Simulation summary

| Compound | Theory | Remark | Energy of formation [eV per atom] |
|---|---|---|---|
| non-crystalline SiScON (28.9 at.% Si, 7.7 at.% Sc, 51.3 at.% O and 12 at.% N) | r²SCAN | a learned potential made the glass | -2.625 |
| non-crystalline Se-Ge-Te (21 at.% Ge and 15.8 at.% Te, balance Se) | r2SCAN+D3 | a learned potential made the glass | -0.091 |
| amorphous As27Ge9Te64 | r2SCAN+D3 | a learned potential made the glass | 0.096 |
| amorphous Ge27Se73 | r2SCAN+D3 | a learned potential made the glass | -0.143 |
| non-crystalline Te-Si-Ga (18 at.% Si and 12 at.% Ga, balance Te) | r2SCAN+D3 | a learned potential made the glass | -0.063 |
| non-crystalline Te-Ge (37 at.% Ge, balance Te) | r2SCAN+D3 | a learned potential made the glass | 0.050 |
| non-crystalline SiScON (34.3 at.% Si, 1.8 at.% Sc, 49.2 at.% O and 14.7 at.% N) | r²SCAN | a learned potential made the glass | -2.430 |
| non-crystalline lanthanum silicon oxide (Si/(La+Si) = 0.36) | r²SCAN | a learned potential made the glass | -3.474 |
| amorphous As36Si8Se56 | r2SCAN+D3 | a learned potential made the glass | -0.114 |
| non-crystalline silicon yttrium oxide (Si₀.₇₆Y₀.₂₄O₁.₈₈) | r²SCAN | a learned potential made the glass | -3.098 |
| non-crystalline silicon aluminum oxide (Si₀.₈Al₀.₂O₁.₉) | r²SCAN | a learned potential made the glass | -2.929 |
| non-crystalline Se-Ge-As-Si (38 at.% Ge, 10 at.% As and 10 at.% Si, balance Se) | r2SCAN+D3 | a learned potential made the glass | -0.121 |
| amorphous Si75Y25 oxynitride with 15% N | r²SCAN | a learned potential made the glass | -2.798 |
| amorphous Si49Al27Sc15Ti9 oxide | r²SCAN | a learned potential made the glass | -3.081 |
| non-crystalline SiSrYON (23.2 at.% Si, 15.9 at.% Sr, 3.9 at.% Y, 34.8 at.% O and 22.2 at.% N) | r²SCAN | a learned potential made the glass | -2.404 |
| amorphous Ge38Te44S18 | r2SCAN+D3 | a learned potential made the glass | -0.034 |
| non-crystalline silicon aluminum lanthanum yttrium oxide (Al/(Si+Al+La+Y) = 0.27, La/(Si+Al+La+Y) = 0.2, Y/(Si+Al+La+Y) = 0.17) | r²SCAN | a learned potential made the glass | -3.303 |
| non-crystalline S-Ge-Si-As-Se (22 at.% Ge, 16 at.% Si, 11 at.% As and 7.7 at.% Se, balance S) | r2SCAN+D3 | a learned potential made the glass | -0.321 |
| non-crystalline magnesium silicon scandium oxide (Si/(Mg+Si+Sc) = 0.35, Sc/(Mg+Si+Sc) = 0.27) | r²SCAN | a learned potential made the glass | -3.129 |
| non-crystalline SiAlTiON (25.7 at.% Si, 8 at.% Al, 2.5 at.% Ti, 54.9 at.% O and 8.9 at.% N) | r²SCAN | a learned potential made the glass | -2.639 |
| non-crystalline silicon scandium titanium oxide (Si₀.₇₈Sc₀.₁₃Ti₀.₀₉O₁.₉₃₅) | r²SCAN | a learned potential made the glass | -3.018 |
| non-crystalline silicon magnesium yttrium scandium oxide (Mg/(Si+Mg+Y+Sc) = 0.22, Y/(Si+Mg+Y+Sc) = 0.16, Sc/(Si+Mg+Y+Sc) = 0.11) | r²SCAN | a learned potential made the glass | -3.147 |
| non-crystalline silicon magnesium scandium oxide (Mg/(Si+Mg+Sc) = 0.25, Sc/(Si+Mg+Sc) = 0.19) | r²SCAN | a learned potential made the glass | -3.064 |
| non-crystalline S-Se-As-Ge (19.6 at.% Se, 19 at.% As and 11 at.% Ge, balance S) | r2SCAN+D3 | a learned potential made the glass | -0.105 |
| non-crystalline SiAlON (19.7 at.% Si, 18.2 at.% Al, 52.8 at.% O and 9.3 at.% N) | r²SCAN | a learned potential made the glass | -2.664 |
| non-crystalline Se-Sb-Si (23 at.% Sb and 6 at.% Si, balance Se) | r2SCAN+D3 | a learned potential made the glass | -0.151 |
| non-crystalline Te-Ge (34 at.% Ge, balance Te) | r2SCAN+D3 | a learned potential made the glass | 0.052 |
| non-crystalline SiTiON (34 at.% Si, 1.8 at.% Ti, 49.4 at.% O and 14.8 at.% N) | r²SCAN | a learned potential made the glass | -2.400 |
| non-crystalline silicon aluminum lanthanum magnesium oxide (Al/(Si+Al+La+Mg) = 0.1, La/(Si+Al+La+Mg) = 0.08, Mg/(Si+Al+La+Mg) = 0.07) | r²SCAN | a learned potential made the glass | -2.995 |
| non-crystalline Se-Te-Si-As (25.9 at.% Te, 19 at.% Si and 7 at.% As, balance Se) | r2SCAN+D3 | a learned potential made the glass | -0.173 |
| non-crystalline SiYTaON (19.7 at.% Si, 12.6 at.% Y, 3.6 at.% Ta, 57.7 at.% O and 6.4 at.% N) | r²SCAN | a learned potential made the glass | -3.027 |
| amorphous As38S62 | r2SCAN+D3 | a learned potential made the glass | -0.062 |